We ran PBEsol+DMFT on N substituting for O (site 1 of 3) in CaRuBi2O8 (space group P2/m) (1 in 16) and found that its largest local d moment surviving at long times in the paramagnet is 1.899 μ_B and its maximum short-time (τ = 0) d-shell moment is 2.359 μ_B.

We ran PBEsol+DMFT on monoclinic Pt5PdCu6(001) (space group No. 10) (thickness t = 6.5 Å) and found that its largest local d moment surviving at long times in the paramagnet is 0.042 μ_B, its maximum short-time (τ = 0) d-shell moment is 0.655 μ_B and its effective mass enhancement is 1.005.

We ran PBEsol+DMFT on Ti4Fe3Ir (space group P4/mmm) and found that its largest local d moment surviving at long times in the paramagnet is 0.412 μ_B, its maximum short-time (τ = 0) d-shell moment is 1.731 μ_B and its effective mass enhancement is 1.501.

When In_{Cu} in tetragonal Ag2CuAlSe4 (space group No. 82) (1 out of 4) is calculated with PBEsol+DMFT, the largest local d moment surviving at long times in the paramagnet is 0.026 μ_B and the maximum short-time (τ = 0) d-shell moment is 0.404 μ_B.

We ran PBEsol+DMFT on the (111) surface of Rb2RuI6 (space group Fm-3m) (19.1 Å film) and found that its largest local d moment surviving at long times in the paramagnet is 1.834 μ_B and its maximum short-time (τ = 0) d-shell moment is 2.195 μ_B.

We ran PBEsol+DMFT on cubic Mn2FeGa(110) (space group No. 225) (thickness t = 6.1 Å) and found that its largest local d moment surviving at long times in the paramagnet is 3.394 μ_B and its maximum short-time (τ = 0) d-shell moment is 3.573 μ_B.

When orthorhombic Ca2MnSe3 (space group No. 63) is calculated with PBEsol+DMFT, the largest local d moment surviving at long times in the paramagnet is 4.725 μ_B and the maximum short-time (τ = 0) d-shell moment is 4.755 μ_B.

We ran PBEsol+DMFT on cubic Fe2AlGe (space group No. 225) and found that its largest local d moment surviving at long times in the paramagnet is 0.244 μ_B and its maximum short-time (τ = 0) d-shell moment is 1.635 μ_B.

When orthorhombic Ti4Ru2Fe4Ir2ZnGa3 (space group No. 42) is calculated with PBEsol+DMFT, the largest local d moment surviving at long times in the paramagnet is 0.726 μ_B, the maximum short-time (τ = 0) d-shell moment is 1.848 μ_B and the effective mass enhancement is 1.555.

We ran PBEsol+DMFT on S_{Se}[0] (site 1 of 2) in trigonal Mo3VS6Se2 (space group No. 156) (periodic cell with 36 atoms) and found that its largest local d moment surviving at long times in the paramagnet is 0.526 μ_B and its maximum short-time (τ = 0) d-shell moment is 1.829 μ_B.

We ran PBEsol+DMFT on Ni2Mo3O8 (space group P63mc) and found that its largest local d moment surviving at long times in the paramagnet is 1.899 μ_B and its maximum short-time (τ = 0) d-shell moment is 1.934 μ_B.

We ran PBEsol+DMFT on Cr_{Ag} in cubic AgBC4N4 (space group No. 215) (1 out of 4) and found that its largest local d moment surviving at long times in the paramagnet is 4.565 μ_B and its maximum short-time (τ = 0) d-shell moment is 4.615 μ_B.

When Ni_{Cu} in monoclinic MnCo2CuN (space group No. 10) (1 out of 6) is calculated with PBEsol+DMFT, the largest local d moment surviving at long times in the paramagnet is 3.316 μ_B and the maximum short-time (τ = 0) d-shell moment is 3.526 μ_B.

We ran PBEsol+DMFT on trigonal Ag2V3S6Se (space group No. 157) and found that its largest local d moment surviving at long times in the paramagnet is 0.355 μ_B and its maximum short-time (τ = 0) d-shell moment is 1.832 μ_B.

We ran PBEsol+DMFT on tetragonal Zr2Rh2Ag (space group No. 127) and found that its largest local d moment surviving at long times in the paramagnet is 0.000 μ_B, its maximum short-time (τ = 0) d-shell moment is 1.206 μ_B and its effective mass enhancement is 1.024.

We ran PBEsol+DMFT on Pt_{Fe} in monoclinic Mn3FeB4 (space group No. 6) (1 out of 4) and found that its largest local d moment surviving at long times in the paramagnet is 1.217 μ_B and its maximum short-time (τ = 0) d-shell moment is 2.222 μ_B.

We ran PBEsol+DMFT on Mn_{Co}[0] (site 1 of 2) in tetragonal MnCo3Al4 (space group No. 123) (periodic cell with 32 atoms) and found that its largest local d moment surviving at long times in the paramagnet is 2.274 μ_B and its maximum short-time (τ = 0) d-shell moment is 2.772 μ_B.

When tetragonal Nb2WGe2 (space group No. 127) is calculated with PBEsol+DMFT, the largest local d moment surviving at long times in the paramagnet is 0.100 μ_B, the maximum short-time (τ = 0) d-shell moment is 1.719 μ_B and the effective mass enhancement is 1.065.

When a freestanding sheet of tetragonal MnCoSe2 (space group No. 115) (4-layer stack) is calculated with PBEsol+DMFT, the largest local d moment surviving at long times in the paramagnet is 2.822 μ_B and the maximum short-time (τ = 0) d-shell moment is 3.250 μ_B.

When trigonal VW3CN3(11-20) (space group No. 156) (thickness t = 4.3 Å) is calculated with PBEsol+DMFT, the largest local d moment surviving at long times in the paramagnet is 0.487 μ_B, the maximum short-time (τ = 0) d-shell moment is 1.843 μ_B and the effective mass enhancement is 1.148.

We ran PBEsol+DMFT on NiTeO (space group P4/nmm) and found that its largest local d moment surviving at long times in the paramagnet is 1.727 μ_B and its maximum short-time (τ = 0) d-shell moment is 1.828 μ_B.

When cubic MnCo4In (space group No. 216) is calculated with PBEsol+DMFT, the largest local d moment surviving at long times in the paramagnet is 3.695 μ_B and the maximum short-time (τ = 0) d-shell moment is 3.822 μ_B.

We ran PBEsol+DMFT on Co substituting for Fe in FeIr2Pt (space group I-4m2) (1 in 8) and found that its largest local d moment surviving at long times in the paramagnet is 2.177 μ_B and its maximum short-time (τ = 0) d-shell moment is 2.586 μ_B.

We ran PBEsol+DMFT on hexagonal Fe18ReGe17 (space group No. 189) and found that its largest local d moment surviving at long times in the paramagnet is 1.292 μ_B and its maximum short-time (τ = 0) d-shell moment is 2.062 μ_B.